First-principles data

Task: estimate the PBEsol result for Zn incorporated on the Al sublattice (ZnAl) in AlFe2Mn (No. 139) (1/8 substitution).
Answer: substitution energy E_sub 1.49 eV

Q: What does r²SCAN give for Zn incorporated on the Al sublattice (ZnAl) (site 1 of 2) in Al3Ga4Sb7 (No. 1) (1/6 substitution) (remark: doubtful)?
A: The substitution energy E_sub is 0.54 eV.

Q: What does rev-vdW-DF2 give for Bi incorporated on the Pt sublattice (BiPt) (site 3 of 4) in Pt4S7Se3Sn (No. 156) (1/12 substitution)?
A: The substitution energy E_sub is 1.21 eV.

Q: What does r²SCAN+D3(BJ)-ATM give for As substituting for Te in Cd7S3Se2Te2 (Imm2) (1 in 4) (remark: doubtful: it includes the strain energy of another functional's geometry)?
A: The substitution energy E_sub is 1.51 eV.

Task: estimate the PBEsol result for Bi substituting for Te (site 4 of 7) in Cd2Hg4ZnTe7 (Cm) (1 in 21).
Answer: substitution energy E_sub 1.78 eV

Task: estimate the rVV10 result for Sn incorporated on the Ta sublattice (SnTa) (site 2 of 2) in 4Hb-S2Ta (1/12 substitution).
Answer: substitution energy E_sub 3.94 eV

Q: What does MACE-MPA-0 (machine-learned potential) give for La incorporated on the Ba sublattice (LaBa) in BaPt3 (No. 166) (1/8 substitution)?
A: The substitution energy E_sub is -0.60 eV.

Task: estimate the r²SCAN result for Zn incorporated on the Al sublattice (ZnAl) (next to 6 Al, 2 Cu and 4 Mo) in Al10CuMo4Ni (No. 47) (1/20 substitution).
Answer: substitution energy E_sub 0.68 eV

Q: What does r²SCAN give for Hf incorporated on the Y sublattice (HfY) in Au2RhY (No. 123) (1/8 substitution)?
A: The substitution energy E_sub is 0.72 eV.

Task: estimate the HSE06 result for In incorporated on the Al sublattice (InAl) (site 1 of 3) in Al3NiPt2 (No. 160) (1/12 substitution) (remark: doubtful: it includes the strain energy of another functional's geometry).
Answer: substitution energy E_sub 1.17 eV

Q: What does mBEEF give for P substituting for As (next to 3 Al and 1 In) in In2Al2AsSb3 (Cm) (1 in 6) (remark: doubtful: it includes the strain energy of another functional's geometry)?
A: The substitution energy E_sub is 0.22 eV.

Task: estimate the r²SCAN+D3(BJ)-ATM result for Sb incorporated on the Sn sublattice (SbSn) in HfPd9Sn2 (No. 123) (1/4 substitution).
Answer: substitution energy E_sub 0.55 eV

Q: What does optB88-vdW give for Sn incorporated on the Al sublattice (SnAl) in ordered Ga0.8Al0.2As (No. 82) (1/4 substitution) (remark: doubtful: it includes the strain energy of another functional's geometry)?
A: The substitution energy E_sub is 1.42 eV.

Q: What does HSE06 give for P substituting for O (site 1 of 3) in YIrO5 (C2/c) (1 in 20) (remark: doubtful: it includes the strain energy of another functional's geometry)?
A: The substitution energy E_sub is 1.15 eV.

Task: estimate the PET-OMat-S (machine-learned potential) result for Ni incorporated on the Co sublattice (NiCo) (next to 4 Al, 4 Co and 4 W) in Al3Co3TiW (No. 115) (1/12 substitution).
Answer: substitution energy E_sub -0.09 eV

Task: estimate the MACE-MPA-0 (machine-learned potential) result for Co incorporated on the Al sublattice (CoAl) in FeSi-type AlPt (1/16 substitution).
Answer: substitution energy E_sub 2.06 eV

Task: estimate the mBEEF result for S incorporated on the P sublattice (SP) in AsB2P (No. 8) (biaxially strained by +1.2% in the (10-10) plane ({211} in cubic notation), substituted fraction 1/9) (remark: doubtful: it includes the strain energy of another functional's geometry).
Answer: substitution energy E_sub 2.16 eV

Q: What does r²SCAN give for I incorporated on the S sublattice (IS) in BaCu3S3 (No. 148) (1/12 substitution)?
A: The substitution energy E_sub is 0.05 eV.

Task: estimate the HSE06 result for Sb incorporated on the Ge sublattice (SbGe) (next to 6 Hf and 3 Pd) in GeHfPd (No. 157) (1/9 substitution).
Answer: substitution energy E_sub 0.68 eV

Q: What does r²SCAN+D3(BJ) give for Ca incorporated on the Cu sublattice (CaCu) in CuO3Si (No. 51) (1/8 substitution) (remark: not the ground state)?
A: The substitution energy E_sub is -5.01 eV.

Task: estimate the vdW-DF3-opt1 result for Cu incorporated on the Pt sublattice (CuPt) in AgPtZr4 (No. 123) (1/4 substitution) (remark: doubtful: it includes the strain energy of another functional's geometry).
Answer: substitution energy E_sub 1.76 eV

Task: estimate the HSE06 result for C incorporated on the S sublattice (CS) (site 2 of 2) in P2S3SbY6 (No. 2) (1/9 substitution).
Answer: substitution energy E_sub 3.68 eV

Task: estimate the r²SCAN result for W at a substitutional site (WSi) in hexagonal diamond Si (No. 194) (1/36 substitution) (remark: doubtful: it includes the strain energy of another functional's geometry).
Answer: substitution energy E_sub 3.70 eV

Q: What does r²SCAN give for O incorporated on the F sublattice (OF) (next to 1 Mn and 1 Ti) in F9MnTi2 (No. 164) (1/27 substitution)?
A: The substitution energy E_sub is 0.53 eV.

Q: What does r²SCAN+SOC give for W incorporated on the Ti sublattice (WTi) in GaNTi2 (No. 194) (1/16 substitution)?
A: The substitution energy E_sub is 2.46 eV.

Task: estimate the MS-PBEl result for Se incorporated on the Sb sublattice (SeSb) (next to 4 Ga) in Al2Ga3P3Sb2 (No. 160) (1/8 substitution) (remark: doubtful: it includes the strain energy of another functional's geometry).
Answer: substitution energy E_sub -0.14 eV

Q: What does LAK give for Hf incorporated on the Zr sublattice (HfZr) in ordered ZrSb0.5P0.5 (No. 194) (1/16 substitution) (remark: doubtful: it includes the strain energy of another functional's geometry)?
A: The substitution energy E_sub is 0.40 eV.

Task: estimate the AM05 result for As incorporated on the Mg sublattice (AsMg) in MgO (No. 225) (1/27 substitution) (remark: doubtful: it includes the strain energy of another functional's geometry).
Answer: substitution energy E_sub 7.64 eV

Task: estimate the LDA result for Si incorporated on the As sublattice (SiAs) (site 6 of 6) in As3Ga2In2P (No. 6) (1/12 substitution) (remark: doubtful: it includes the strain energy of another functional's geometry).
Answer: substitution energy E_sub 1.29 eV

Q: What does PBEsol give for Mo incorporated on the Co sublattice (MoCo) in L12 Co3Ta (No. 221) (1/24 substitution)?
A: The substitution energy E_sub is 1.25 eV.

Q: What does rSCAN give for Au incorporated on the Pt sublattice (AuPt) in Ag3Pt (No. 221) (1/8 substitution) (remark: doubtful: it includes the strain energy of another functional's geometry)?
A: The substitution energy E_sub is -0.28 eV.

Task: estimate the r²SCAN result for Al incorporated on the Zn sublattice (AlZn) in Ge2Hf2PdZn (No. 26) (1/4 substitution).
Answer: substitution energy E_sub -0.31 eV